AuAgIn4 (P4/mmm) by optB86b-vdW → average DOS within approximately ±0.2 eV of the Fermi level 0.354 states/eV per atom
rutile-type ruthenium dioxide, +1.5% axial strain in the [100] direction by r2SCAN+SOC → average DOS within approximately ±0.2 eV of the Fermi level 0.508 states/eV per atom, total energy per atom referenced to zero strain 0.727 meV per atom, applied uniaxial stress (σ > 0 for tension) 1.558 GPa
Mg2InGa (P4/mmm) by PBEsol → average DOS within approximately ±0.2 eV of the Fermi level 0.377 states/eV per atom
LaCo3Pd2 (Cmmm), -2% axial strain in the [010] direction by HISS → average DOS within approximately ±0.2 eV of the Fermi level 0.288 states/eV per atom, spin polarisation of the electronic states near the Fermi level -9.81 %, largest local magnetic moment (spin contribution) 2.243 μ_B, total energy per atom referenced to zero strain 2.940 meV per atom, applied uniaxial stress (σ > 0 for tension) -2.598 GPa
TiVW2 (F-43m) by HSEsol → average DOS within approximately ±0.2 eV of the Fermi level 0.992 states/eV per atom, mean carrier speed at the Fermi energy 5.774 10⁵ m/s
zinc tin antimonide (R3m) by HSE06 → average DOS within approximately ±0.2 eV of the Fermi level 0.043 states/eV per atom
V3RuN (Pm-3m) by HSE06 → average DOS within approximately ±0.2 eV of the Fermi level 0.518 states/eV per atom
Lu2ZrInO (P4/mmm), lattice fixed to that of Y2ZrInO by r²SCAN → average DOS within approximately ±0.2 eV of the Fermi level 0.691 states/eV per atom, ħω_p (directional average) 3.420 eV, ωp (basal plane) 3.465 eV, Drude ħω_p (c-axis component) 3.329 eV, direction-averaged ρλ 18.55 10⁻¹⁶ Ω m², ρλ perpendicular to the c-axis 18.41 10⁻¹⁶ Ω m²